* gas-phase dissociation Ta(NtBu)(OH)2⁺ → Ta(NtBu)(OH) + OH⁺: ωB97M-V//ωB97X-D3(BJ) (remark: not checked against measurements; spin-contaminated) dissociation energy D_0 11.50 eV
* bare Co(0001) surface, reaction MoCl5 → MoCl4* + Cl* at a full inhibitor layer of (dimethylamino)trimethylsilane (bound by SiMe3(NMe2) → SiC5H14N* + ½ H2; 2.0 per nm²), cell footprint 1.47 nm²: optB88-vdW//r²SCAN+rVV10 (remark: not checked against measurements; an unconfirmed saddle; the inhibitors move aside, over an unknown barrier) energy of the transition state with respect to the separated reactants -3.83 eV, reaction barrier from the adsorbed state 0.25 eV
* pair of neutral S and Rb atoms in vacuum, lowest electronic state found, interaction energy divided by the bare nuclear Coulomb repulsion: scalar-relativistic r²SCAN (remark: not checked against measurements) V(r)/[Z₁Z₂e²/(4πε₀r)] at a separation of 1.1 Å 0.0104, V(r)/[Z₁Z₂e²/(4πε₀r)] at a separation of 1.2 Å 0.00748, V(r)/[Z₁Z₂e²/(4πε₀r)] at a separation of 1.3 Å 0.00534, V(r)/[Z₁Z₂e²/(4πε₀r)] at a separation of 1.4 Å 0.00383, V(r)/[Z₁Z₂e²/(4πε₀r)] at a separation of 1.5 Å 0.00278, V(r)/[Z₁Z₂e²/(4πε₀r)] at a separation of 1.6 Å 0.00197
* gaseous BMe3(PH3), name: trimethyl(phosphine)boron: PBE0-D3(BJ)//ωB97X-D3(BJ) (remark: not checked against measurements; the ion is at best metastable) negative-ion vertical detachment energy (ion made up of loosely held fragments) 2.18 eV
* diamond cubic Si (Fd-3m), Zr on Si's site, neutral, Zr relaxed off the site, 1e20 defects/cm³: r²SCAN + T-matrix and Boltzmann transport (remark: this method missed its lab check) average mass-only phonon-defect scattering rate at 1 THz 0.15 ns⁻¹, average mass-only phonon-defect scattering rate at 1.5 THz 0.95 ns⁻¹, average mass-only phonon-defect scattering rate at 2 THz 4.4 ns⁻¹, average mass-only phonon-defect scattering rate at 3 THz 120 ns⁻¹, average mass-only phonon-defect scattering rate at 4 THz 94 ns⁻¹, average mass-only phonon-defect scattering rate at 6 THz 50 ns⁻¹
* reaction cod* + O* → cyclo[CH2CH2CHCHCH2CHCHCH]* + OH* on Rh(111), cod: 1,5-cyclooctadiene: RPBE//rev-vdW-DF2 activation barrier from reactants adsorbed at infinite separation 1.18 eV
* hydrogen-terminated silicon (100) (2×1, one hydrogen per dimer atom) compared to amorphous SiO<sub>2</sub> with 4.1 OH groups per square nanometer, initial uptake of tricarbonyl(trimethylenemethane)ruthenium after the inhibitor acetic acid (100 Pa; a layer with a one-molecule gap in each cell wherever it stays), under 10 Pa of precursor: transition-state theory on HSE06-D3(BJ)//r²SCAN+rVV10 (no better than guessing on published processes) (remark: r2SCAN+rVV10 missed its lab check on sticking probabilities; first steps on ideal surfaces, not a film's selectivity; one patch of a glass that a learned potential made; the limits are for a further step that takes 1 s or no time; the reference surface relaxed to a lower form; the slab has a lower form; this approach missed its lab check on selectivity; uptake on H-terminated Si is rough) lower bound on log10 of the ratio of the uptake rate on H-terminated Si to that on SiO<sub>2</sub> at 250 °C -1.4, upper limit of log10 selectivity (ratio of uptake rates) for H-terminated Si over SiO<sub>2</sub> at 250 °C 1.6
* zinc-blende Ge<sub>0.5</sub>Si<sub>0.5</sub>, Ru<sub>Ge</sub> defect, ordered structure, neutral charge state, defect concentration 1×10²⁰ cm⁻³: HSE06 (partly with r²SCAN force constants) + T-matrix and Boltzmann transport (remark: the same calculation in r2SCAN missed its lab check; from a small supercell, whose images affect the defect strongly; the real, disordered material conducts heat much less well) average inverse relaxation time for phonon-defect scattering at 0.5 THz 0.0057 ns⁻¹, average inverse relaxation time for phonon-defect scattering at 1 THz 0.090 ns⁻¹, average inverse relaxation time for phonon-defect scattering at 1.5 THz 0.48 ns⁻¹, average inverse relaxation time for phonon-defect scattering at 2 THz 2.4 ns⁻¹, average inverse relaxation time for phonon-defect scattering at 3 THz 64 ns⁻¹, average inverse relaxation time for phonon-defect scattering at 4 THz 42 ns⁻¹
* the aqueous cleavage of the Si-N bond of SiF3-NH2 (a cluster model of silicon nitride) by F⁻, 3 further explicit waters, etchant at 1 mol/L, associative path: ωB97M-V/SMD//B3LYP-D4 (remark: this method missed its lab check; rough, as its top isn't a saddle; ωB97M-V's Si-N barriers are far below those from measured etch rates) gas-phase electronic contribution to the activation free energy at 25 °C -75.7 kJ/mol, implicit solvation contribution to the free energy barrier at 25 °C 49.0 kJ/mol, zero-point energy contribution to the Gibbs free energy of activation at 25 °C 11.2 kJ/mol, thermal enthalpy component of the free energy barrier at 25 °C -1.2 kJ/mol, activation entropy term −TΔS‡ at 25 °C 55.8 kJ/mol
* pre-reaction complex of the gas-phase protolysis TiBr<sub>4</sub> + H<sub>2</sub>O<sub>2</sub> → Ti(OOH)Br<sub>3</sub> + HBr, singlet state: ωB97X-D3(BJ) ΔS with respect to the free reactants at 298 K and 1 bar -143.6 J/(mol K), overall charge on the first reactant's atoms by Hirshfeld (stockholder) partitioning -0.13 e
* WBr5⁻ formation by electron attachment to gas-phase WBr6 with loss of a neutral bromine atom: B2GP-PLYP-D3(BJ)//ωB97X-D3(BJ) (remark: not checked against measurements) thermochemical threshold at 0 K -1.59 eV
* am-Ga<sub>2</sub>O<sub>3</sub>, O atom (bonded to 3 Ga at 1.83 to 1.98 Å) (the lower in coupling of 2 such), quenched, defect-free, sample ID 1: r²SCAN (remark: such values missed their lab check; a learned potential made the glass) ¹⁷O NMR quadrupolar coupling parameter C_Q 5.49 MHz, quadrupole asymmetry parameter η 0.24
* the aqueous conversion of [NbO(C3H2O4)(OH)(H2O)2] (distorted octahedral, singlet, ligand bound by 2 carboxyl O) to [NbO(C3H3O4)(OH)2(H2O)] (octahedral, singlet, ligand bound by 2 carboxyl O, protonated at carboxyl O), balanced by liquid water; ligand, in any protonation state: malonate: ωB97M-V/SMD//B3LYP-D4 with no outer waters (remark: not checked against measurements) standard Gibbs energy change at 25 °C 0.7 kJ/mol
* bare W(110) surface, reaction imidazole → N2C3H3* + H* (by N-H scission), surface cell area 1.13 nm², p = 10 Pa: transition-state theory on rev-vdW-DF2//r²SCAN+rVV10 (remark: this method missed its lab check on sticking probabilities; with estimated vibrations) activation energy of the reaction from the adsorbed state, from the local Arrhenius slope at 250 °C 0.95 eV, log10 of the first-order rate constant for reaction of the adsorbed species, in s⁻¹, at 250 °C 4.6, log10 of the reverse rate constant in s⁻¹ at 250 °C 1.2, log10 of the reaction probability at 250 °C 0.0
* hexagonal MoP (No. 187), freestanding 1.11 nm thick membrane with (0001) surface orientation, made, 7 atomic planes, Mo termination on each side, ordered F adsorption on the top surface at 5.5 atoms nm⁻², [1-100] transport at 300 K: PBEsol on rescaled r²SCAN geometries (remark: not checked against measurements; functionals differ widely on its moments) ballistic conductance per unit width for a Fermi level shift of -0.2 eV 9.89 G₀/nm, ballistic conductance per unit width for a Fermi level shift of -0.1 eV 9.92 G₀/nm, ballistic conductance per unit width for a Fermi level shift of +0.1 eV 8.26 G₀/nm, ballistic conductance per unit width for a Fermi level shift of +0.2 eV 7.82 G₀/nm
* NH<sub>2</sub>OH + SiH<sub>2</sub>(SiH<sub>3</sub>)<sub>2</sub> → SiH<sub>2</sub>(ONH<sub>2</sub>)(SiH<sub>3</sub>) + SiH<sub>4</sub> (in water), 1 M undissociated species in pure water, implicit solvent only: LC-ωPBE-D3(BJ)/SMD//B3LYP-D4 (remark: checked against only a few measurements) reaction free energy at 25 °C -48.2 kJ/mol
* one Rh adatom on unpassivated Ge(100) with buckled Ge–Ge dimers in a p(2×2) arrangement, surface reaction allowed: GGA-PBEsol (remark: the same calculation in r2SCAN+rVV10 missed its lab check; an atom lies within the surface; it reacts with the surface, and a lower structure may well be missing) energy released on adsorbing a free atom from vacuum (positive if exothermic) 5.83 eV
* α-Al2O3 (R-3c), Re on Al's site: DD-RSH-CAM 300 K emission peak width (FWHM) for capture of a VBM hole by the 0 charge state 0.79 eV
* α-cristobalite SiO2(101) with 4.9 single silanols per nm², reaction O-Hf(OMe)3* + H2S → O-Hf(OMe)2(SH)* + MeOH (co-reactant's ligand exchange; following O-H* + Hf(OMe)4 → O-Hf(OMe)3* + MeOH; the grafted Hf is bonded to one O and one OH of the surface), 1.63 nm² cell: r²SCAN+rVV10 (remark: not checked against measurements) binding energy before reaction (negative if bound) -0.48 eV, E(separated products) − E(separated reactants) 0.30 eV, reaction energy excluding product desorption (separated reactants to adsorbed products) -0.59 eV, E<sub>des</sub> (product) 0.89 eV
* an isolated pair of neutral Ti and As atoms, lowest electronic state found, head-on collision, by centre-of-mass energy: scalar-relativistic ωB97M-V (remark: not checked against measurements) distance of closest approach r<sub>0</sub> at E = 1 eV 1.792 angstrom, distance of closest approach r<sub>0</sub> at E = 3 eV 1.699 angstrom, distance of closest approach r<sub>0</sub> at E = 10 eV 1.521 angstrom, distance of closest approach r<sub>0</sub> at E = 30 eV 1.290 angstrom, distance of closest approach r<sub>0</sub> at E = 100 eV 1.019 angstrom, distance of closest approach r<sub>0</sub> at E = 300 eV 0.771 angstrom
* wurtzite-structure AlN containing 4.17 at.% boron and 4.17 at.% gadolinium relative to total cations, 0 GPa, Al<sub>44</sub>B<sub>2</sub>Gd<sub>2</sub>N<sub>48</sub> quasirandom supercell, single configuration, one polar domain: r²SCAN (remark: the same calculation in r2SCAN+rVV10 missed its lab check) 33 component of the piezoelectric strain tensor d 5.3 pm/V, 31 component of the piezoelectric strain tensor d -2.2 pm/V, 15 component of the piezoelectric strain tensor d -2.6 pm/V, d<sub>33,f</sub> with in-plane substrate clamping, along c 3.97 pm/V
* a-InGaZnO (In:Ga:Zn = 4:2:3), Zn atom (bonded to 4 O; 2.38 Å from the defect) at interstitial H (charge -1; as H on metal; nearest metals In at 1.8 Å, In at 2.2 Å, Zn at 2.4 Å, In at 2.5 Å and In at 3.1 Å): r²SCAN (remark: not checked against measurements; a learned potential made the glass; usually not the lowest form at this charge; without the cell's charged background, about 0.2 eV higher per unit of positive charge; with the core hole its sign may differ) initial-state contribution to the Zn 1s binding energy shift from the average over Zn atoms in the defect-free film 0.16 eV, Zn 1s binding energy shift in the initial-state approximation, relative to the same atom without the defect -0.16 eV
* the reaction MoO2Br2* → MoOBr2* + O* on Mo(110) precovered with 3.6 Br per nm², 1.12 nm² cell: RPBE//rev-vdW-DF2 (remark: the layer rearranges into a higher form than its reference, and a lower one may exist; it may split as it lands) barrier height from the adsorbed reactant to the transition state 0.61 eV
* pristine Pt(111), Mo atom (in ClMoO2; bonded to 2 O and Cl, and to 2 Pt of the surface) of the adsorbed product of the step MoO2Cl2 → MoO2Cl* + Cl*, adsorption density 0.94 nm⁻²: RPBE ΔSCF on r²SCAN+rVV10 geometries (remark: not checked against measurements; the program warned about the relaxation's electronic state; the product may have lower forms; less sure for a transition metal in a compound) chemical shift of the molybdenum 3d5/2 binding energy relative to Mo with 2 O and 2 Cl neighbours in MoO<sub>2</sub>Cl<sub>2</sub> vapour, with the surface's pre-adsorption work function added -3.93 eV